Computed values

r²SCAN+rVV10 gives TlNaF4 in P3 a volume of 11.7 Å³ per atom.

r²SCAN+rVV10 predicts that GaSeI in Pca21 has a volume of 31.9 Å³ per atom.

r²SCAN predicts that Ti14Ge3N12 in P-6m2 has a formation energy of -1.67 eV per atom.

r²SCANh gives ReAl15Ag16Se24S8 in P1 a magnetic moment of 0.00 μB per atom.

r²SCAN predicts that SnZn3Li2S6 in P-421m has a formation energy of -1.01 eV per atom.

r²SCAN gives InCu3 in Pm-3m a mean surface energy of the equilibrium shape of 1.06 J/m², a share of the equilibrium shape on its main form of face of 61 %, a flatness of the equilibrium shape of 1, an elongation of the equilibrium shape of 1, a sphericity of the equilibrium shape of 0.93 and a formation energy of a 5 nm particle of 0.138 eV per atom.

HSE06+TS (on r²SCAN+rVV10's structures) predicts that As2Te3 in P-31c (scheme: MBD, parts: layers) has an exfoliation energy in HSE06+TS of 14.8 meV/Å².

a hydrogen-like model (on r²SCAN's band mass) gives a sodium interstitial in Ti2SrBaO6 in R3m (remark: a hydrogen-like estimate) a defect's donor level, below the conduction-band bottom of 0.00 eV and a defect's deepest level, from the nearer band edge of 0.00 eV.

r²SCAN predicts that ScGe3 in Cmcm has a volume of 18.5 Å³ per atom.

r²SCAN+U gives Mo2CrCuO8(001) in P-1 (on: cation) an adsorption energy of H2O on a metal or metalloid ion of -1.06 eV, an adsorption energy of NH3 on a metal or metalloid ion of -1.54 eV and an adsorption energy of H2O on a metal or metalloid ion less that of NH3 of 0.48 eV.

r²SCAN gives Ir3CoTc4 in Amm2 a magnetic moment of 0.00 μB per atom.

r²SCAN gives Zn2PtTa4(10-10) in P6/mmm a surface energy of 2.35 J/m².

r²SCAN+U gives a hydrogen interstitial in orthorhombic perovskite CrLaO3 a binding energy of one added H atom of -2.46 eV, a volume that one added H atom takes up of 10.9 Å³ and a change of the cell's net moment with one H atom added of 1 μB.

a learned potential, harmonic, on a structure that the potential relaxed and DFT didn't predicts that Ti3N2 in Immm has a lowest optical phonon at Γ (negative if imaginary) by a learned potential of 222 cm⁻¹, a highest phonon at Γ without the LO shift by a learned potential of 617 cm⁻¹, a lowest phonon among the waves that double the cell (negative if imaginary) by a learned potential of 95 cm⁻¹, a most imaginary phonon (negative, or 0 if there is none) by a learned potential of 0 cm⁻¹, a top of the phonon spectrum by a learned potential of 621 cm⁻¹ and a mean phonon frequency by a learned potential of 396 cm⁻¹.

HSE06 gives Nb2Be7Li2O11 in R3m a calculated band gap of 2.67 eV.

r²SCAN predicts that Hf2Rb4B7N7F12 in P-3 has a density of 3.71 g/cm³, an energy above competing phases of 29 meV/atom and a cohesive energy of 5.88 eV/atom.

r²SCAN+rVV10 gives TaSe3 in P21/m a volume of 21.3 Å³ per atom.

r²SCAN predicts that Al2Rh(331) in Fm-3m has a surface energy of 1.48 J/m².

r²SCAN+rVV10 predicts that a neutral S vacancy in Cu3FeS4 in I-42m (S-rich) has a formation energy of 1.94 eV.

r²SCAN+rVV10 gives GaZnLa3S7 in P63 a density of 4.68 g/cm³, an energy above competing phases of -2 meV/atom and a cohesive energy of 5.18 eV/atom.

r²SCAN+rVV10 gives Mo3NaTe3 in P63/m a bulk modulus of 41 GPa.

r²SCAN predicts that Bi8O13 in P1 has a volume of 16.7 Å³ per atom.

r²SCAN gives NiCo in P4/nmm a density of 9.20 g/cm³, an energy above competing phases of 27 meV/atom, a cohesive energy of 4.69 eV/atom and a states at Fermi level of 0.83 per eV per atom.

r²SCAN predicts that WIrSi in Pnma has a shear modulus of 127 GPa and a Young's modulus of 334 GPa.

r²SCAN gives FeOs2Sb in Fm-3m a bulk modulus of 245 GPa.

r²SCAN predicts that LuIn3O6 in R-3 has a magnetic moment of 0.00 μB per atom.

HSE06 predicts that Sn11SiO24 in Cmmm has a density of 6.81 g/cm³ and an energy above competing phases of 56 meV/atom.

r²SCAN gives a neutral vacant oxygen site in Ti2ScLiO6 in R3 a change of the net moment by a vacancy of 0.00 μB.

r²SCAN predicts that Ac3B3N in P-1 has a density of 8.12 g/cm³ and a cohesive energy of 5.42 eV/atom.

r²SCAN predicts that GaPd6Sb in P4/mmm has a magnetic moment of 0.00 μB per atom.

r²SCAN predicts that Sn32Rh8H in P2 (spin polarisation off) has a density of 8.20 g/cm³, a cohesive energy of 3.85 eV/atom and a states at Fermi level of 0.332 per eV per atom.

r²SCAN predicts that Al2SbP in I-42d has a volume of 24.6 Å³ per atom.